Calculated properties

Calculations on gaseous GaF2I⁺ (doublet, cation of: difluoroiodogallium) with ωB97X-D3(BJ) yield a gallium–fluorine distance (centre to ligand) of 1.702 angstrom, a distance between the gallium and iodine atoms of 2.589 angstrom, a F-Ga-F bond angle of 143 degrees and a F-Ga-I bond angle of 109 degrees.

With ωB97X-D3(BJ), we obtain for gaseous GaF3(NHMe2) (name: (dimethylamine)trifluorogallium) a gallium–fluorine distance (centre to ligand) of 1.766 angstrom, a distance between the gallium and nitrogen atoms of 2.027 angstrom, a smallest fluorine–gallium–fluorine angle of 116 degrees, a largest F–Ga–F bond angle of 117 degrees, a smallest F–Ga–N bond angle of 101 degrees and a maximum bond angle θ(F-Ga-N) of 102 degrees.